DFT-r2SCAN predicts that La-V co-doped m-HfO2 (P21/c), 6.25 cat% La and 6.25 cat% V (no applied stress, one SQS realization with cell contents Hf28La2V2O64) (remark: not checked against measurements) has a shortest pseudocubic lattice parameter of 5.138 Å, an intermediate pseudocubic lattice parameter of 5.167 Å and a longest pseudocubic lattice parameter of 5.385 Å.

DFT-r2SCAN predicts that polar orthorhombic (Pca21) ZrO2 with Be on 3.12% of the cation sites and compensating vacancies on 1.56% of the O sites (clamped to the polar phase's (111) plane at -2% biaxial strain, in its own lowest orientation, one quasi-random Zr31BeO63 cell) (remark: not checked against measurements) has a shortest pseudocubic lattice parameter of 5.045 Å, an intermediate pseudocubic lattice parameter of 5.051 Å and a longest pseudocubic lattice parameter of 5.242 Å.

r²SCAN+rVV10 gives antipolar orthorhombic (Pbca) Hf0.5Zr0.5O2 with N on 3.12% of the anion sites and compensating vacancies on 1.56% of the O sites (clamped to the polar phase's (001) plane at 0% biaxial strain, in its own lowest orientation, one quasi-random Hf16Zr16O61N2 cell) (remark: not checked against measurements) a shortest pseudocubic lattice parameter of 5.042 Å, an intermediate pseudocubic lattice parameter of 5.074 Å and a longest pseudocubic lattice parameter of 5.247 Å.

DFT (LDA) gives Mg-Ta co-doped m-HfO2 (P21/c), 3.12 cat% Mg and 6.25 cat% Ta (no applied stress, one SQS realization with cell contents Hf29Ta2MgO64) (remark: not checked against measurements) a shortest pseudocubic lattice parameter of 5.036 Å, an intermediate pseudocubic lattice parameter of 5.130 Å and a longest pseudocubic lattice parameter of 5.206 Å.